{"formula": "Ca4IrSn12", "sg": "Im-3m", "case": "face: (1 0 0)", "xc": "r2SCAN, with faces that a learned potential relaxed and DFT didn't", "E_f (5 nm NP, from slabs relaxed by MLIP, not DFT) [eV/atom]": -0.200}
{"formula": "AlHfTe", "sg": "P4/nmm", "xc": "r2SCAN, with faces that a learned potential relaxed and DFT didn't", "E_f (5 nm NP, from slabs relaxed by MLIP, not DFT) [eV/atom]": -0.365}
{"formula": "ScZr2Rh2", "sg": "No. 139", "xc": "r2SCAN, with faces that a learned potential relaxed and DFT didn't", "E_f (5 nm NP, from slabs relaxed by MLIP, not DFT) [eV/atom]": -0.488}
{"formula": "ScHf2Tl2N2", "sg": "No. 164", "xc": "r2SCAN, with faces that a learned potential relaxed and DFT didn't", "E_f (5 nm NP, from slabs relaxed by MLIP, not DFT) [eV/atom]": -0.964}
{"formula": "Ba5Mo3S11", "sg": "No. 39", "xc": "r2SCAN+rVV10, with faces that a learned potential relaxed and DFT didn't", "E_f (5 nm NP, from slabs relaxed by MLIP, not DFT) [eV/atom]": -1.584}
{"formula": "Ge3N4", "sg": "No. 220", "xc": "r2SCAN, with faces that a learned potential relaxed and DFT didn't", "E_f (5 nm NP, from slabs relaxed by MLIP, not DFT) [eV/atom]": 0.100}
{"formula": "CsCuCd2Ga6Sn8Te8", "sg": "No. 166", "xc": "r2SCAN+rVV10, with faces that a learned potential relaxed and DFT didn't", "E_f (5 nm NP, from slabs relaxed by MLIP, not DFT) [eV/atom]": -0.148}
{"formula": "TaS", "sg": "No. 187", "case": "face: (0 0 1)", "xc": "r2SCAN, with faces that a learned potential relaxed and DFT didn't", "E_f (5 nm NP, from slabs relaxed by MLIP, not DFT) [eV/atom]": -0.670}
{"formula": "NaCu4Sb", "sg": "No. 216", "case": "face: (1 0 0)", "xc": "PBEsol, with faces that a learned potential relaxed and DFT didn't", "E_f (5 nm NP, from slabs relaxed by MLIP, not DFT) [eV/atom]": 0.126}
{"formula": "Li3Cu3P2Se8", "sg": "No. 217", "xc": "r2SCAN+rVV10, with faces that a learned potential relaxed and DFT didn't", "E_f (5 nm NP, from slabs relaxed by MLIP, not DFT) [eV/atom]": -0.412}
{"formula": "Cs5Y6CuSe12", "sg": "P321", "xc": "r2SCAN+rVV10, with faces that a learned potential relaxed and DFT didn't", "E_f (5 nm NP, from slabs relaxed by MLIP, not DFT) [eV/atom]": -1.815}
{"formula": "La3Al5O12 garnet", "xc": "r2SCAN, with faces that a learned potential relaxed and DFT didn't", "E_f (5 nm NP, from slabs relaxed by MLIP, not DFT) [eV/atom]": -3.325}
{"formula": "KIr8Ga6Bi2", "sg": "P4/mmm", "xc": "r2SCAN, with faces that a learned potential relaxed and DFT didn't", "E_f (5 nm NP, from slabs relaxed by MLIP, not DFT) [eV/atom]": -0.210}
{"formula": "Hf4Ti2TlPbB10", "sg": "No. 156", "xc": "r2SCAN, with faces that a learned potential relaxed and DFT didn't", "E_f (5 nm NP, from slabs relaxed by MLIP, not DFT) [eV/atom]": -0.700}
{"formula": "RbCu9Sn4", "sg": "No. 166", "xc": "r2SCAN+rVV10, with faces that a learned potential relaxed and DFT didn't", "E_f (5 nm NP, from slabs relaxed by MLIP, not DFT) [eV/atom]": 0.125}
{"formula": "CaCuSb", "sg": "P4/nmm", "xc": "PBEsol, with faces that a learned potential relaxed and DFT didn't", "E_f (5 nm NP, from slabs relaxed by MLIP, not DFT) [eV/atom]": -0.518}
{"formula": "Ti12SiO4N12", "sg": "No. 217", "case": "face: (1 0 0)", "xc": "r2SCAN, with faces that a learned potential relaxed and DFT didn't", "E_f (5 nm NP, from slabs relaxed by MLIP, not DFT) [eV/atom]": -1.971}
{"formula": "Fe4GaTe", "sg": "P-62m", "xc": "r2SCAN, with faces that a learned potential relaxed and DFT didn't", "E_f (5 nm NP, from slabs relaxed by MLIP, not DFT) [eV/atom]": 0.207}
{"formula": "Fe4NiSb4", "sg": "No. 87", "xc": "r2SCAN, with faces that a learned potential relaxed and DFT didn't", "E_f (5 nm NP, from slabs relaxed by MLIP, not DFT) [eV/atom]": 0.200}
{"formula": "Pd6S", "sg": "No. 164", "xc": "r2SCAN, with faces that a learned potential relaxed and DFT didn't", "E_f (5 nm NP, from slabs relaxed by MLIP, not DFT) [eV/atom]": 0.113}
{"formula": "Bi7Te5", "sg": "No. 164", "xc": "r2SCAN+D4, with faces that a learned potential relaxed and DFT didn't", "E_f (5 nm NP, from slabs relaxed by MLIP, not DFT) [eV/atom]": -0.059}
{"formula": "BaLa11", "sg": "P-3m1", "xc": "r2SCAN+rVV10, with faces that a learned potential relaxed and DFT didn't", "E_f (5 nm NP, from slabs relaxed by MLIP, not DFT) [eV/atom]": 0.244}
{"formula": "3R-AgNiO2", "sg": "R-3m", "xc": "r2SCAN, with faces that a learned potential relaxed and DFT didn't", "E_f (5 nm NP, from slabs relaxed by MLIP, not DFT) [eV/atom]": -0.710}
{"formula": "K2Li4SrGe24P24", "sg": "P4/m", "xc": "r2SCAN+rVV10, with faces that a learned potential relaxed and DFT didn't", "E_f (5 nm NP, from slabs relaxed by MLIP, not DFT) [eV/atom]": -0.103}